* ThPH (10-10) surface (space group P6_3/mmc): LDA ionization potential 4.29 eV
* La2CuP2O (space group C2/m): r2SCAN+rVV10 volume 19.9 Å³ per atom
* Fe6TeO12 (10-11) surface (space group R-3): r²SCAN ionization potential 5.96 eV
* La2IrGe2 (space group I41/amd): r²SCAN energy of formation -0.91 eV per atom
* CoPd14Tl5BH4 (space group P4/m): r²SCAN volume 13.8 Å³ per atom
* MnAl3 (213) surface (space group I4/mmm): r²SCAN surface energy 1.21 J/m²
* RhTiS3 (space group P3): r2SCAN+rVV10 density 4.91 g/cm³, energy above competing phases 36 meV/atom, cohesive energy 5.13 eV/atom, states at Fermi level 0.45 per eV per atom
* CuFe2GeC2O4F12 (space group Pmna): r2SCAN+rVV10 shear modulus 27 GPa, Young's modulus 70 GPa
* PO (space group Cmce): r2SCAN+rVV10 net moment 0.00 μB per atom
* SrMn2Co2Al2Si2 (space group P4mm): r²SCAN volume 15.3 Å³ per atom
* Zn2TiMoN4 (space group P6_3mc): r²SCAN calculated least direct gap 0.79 eV
* ScInSb2 (space group Pm): r2SCAN+rVV10 density 5.65 g/cm³, energy above competing phases 52 meV/atom, cohesive energy 3.73 eV/atom, states at Fermi level 0.14 per eV per atom
* Ge2TcO6 (space group Pbcn): HSE calculated band gap 2.97 eV
* Ba6MgF14 (21-31) surface (space group R-3): r²SCAN ionization potential 7.34 eV
* Ag2HfIrO5 (space group Pmn2_1): r²SCAN volume 12.9 Å³ per atom
* Ag3GaSiO5 (space group P2_1/c): r²SCAN energy of formation -1.47 eV per atom
* MgAl6As4Te4 (110) surface (space group F-43m): r²SCAN ionization potential 4.93 eV
* ZrNH (space group P-62m): r²SCAN bulk modulus 238 GPa
* SiP2N4S (space group Pca21): r2SCAN+rVV10 energy of formation -0.59 eV per atom
* NiScSe (space group P21/m): r2SCAN+rVV10 (remark: the magnetic order is undecided) net moment 0.11 μB per atom
* ZrIr4Zn (space group P4/mmm): r²SCAN bulk modulus 264 GPa
* TiV4W3 (space group P-4m2): r²SCAN shear modulus 66 GPa, Young's modulus 178 GPa
* MgVCrCuZnSn (space group R-3m): r²SCAN density 6.29 g/cm³, energy above competing phases 85 meV/atom, cohesive energy 3.15 eV/atom, states at Fermi level 0.40 per eV per atom
* Mg3MnNi4 (space group Im-3m): r²SCAN volume 13.3 Å³ per atom
* Be4SnS4 (space group R-3m): r2SCAN+rVV10 volume 16.0 Å³ per atom
* Fe2Ti4N3 (space group P4/mmm): GGA-PBEsol shear modulus 173 GPa, Young's modulus 428 GPa
* MnFe2F8 (space group Cmmm): HSE largest atomic moment 4.10 μB, magnetisation 0.00 T, lead of parallel spins over the best other order -96 meV per magnetic atom
* NiPt (space group Pmma): r²SCAN bulk modulus 221 GPa
* (NH4)4P4O12 (space group Cmce): HSE calculated least direct gap 7.29 eV
* La2Th2Pu (space group Immm): r2SCAN+rVV10 net moment 0.00 μB per atom
* Pt8ReO4(PO4)(SO4)6 (100) surface (space group P-4): r²SCAN surface energy 0.48 J/m²
* NiAl3O6 (space group R3): r2SCAN+U energy of formation -2.74 eV per atom